[r2SCAN-D4/SMD//B3LYP-D4 with 12 explicit outer waters] 1e⁻ reduction of aqueous [Fe(C6H4O2)(H2O)4]⁺, ligand, in any protonation state: catecholate (remark: the method's mean absolute error on like measurements is 0.30 V; a ligand is largely a radical, so the oxidation state is only formal): E° vs SHE = -0.23 V
[PBEsol on HSE06 geometries] SiO2/Si3N4 stack (structure 2), Si dangling bond (backed by three N) (charge -1; 2.3 Å into the amorphous Si3N4 from the interface; nearest its centre are Si at 0.0 Å, N at 1.9 Å and N at 1.9 Å) in a stack (remark: atoms' shifts narrowly missed their lab check; one small model of the interface): initial-state contribution to the defect-induced N 1s binding-energy shift ΔEB of an individual atom 4.0 Å from the defect center (algebraically higher of 2 distinct shifts at that distance) = -0.45 eV
[PBE0-D3(BJ)] gas-phase reaction Pb(OiPr)4 → Pb(OiPr)3 + OiPr (remark: not checked against measurements): bond dissociation enthalpy (BDE) at 298 K = 176.8 kJ/mol, ΔS(298 K, 1 bar) for the reaction = 208 J/(mol K)
[LAK on r2SCAN geometries] amorphous InGaZnO4 generated with a cooling rate of 3 K/ps, O atom (bonded to 1 In, 1 Ga and 2 Zn; 2.90 Å from the defect) at an O vacancy holding two H (charge 0; as two H on metals; the missing O was bonded to 2 In, 1 Ga and 1 Zn; nearest metals Ga at 1.7 Å, Zn at 2.0 Å, In at 2.2 Å, In at 2.6 Å and Zn at 3.3 Å) (remark: such values missed their lab check; a learned potential made the glass): ¹⁷O quadrupole coupling constant (C_Q) = 2.03 MHz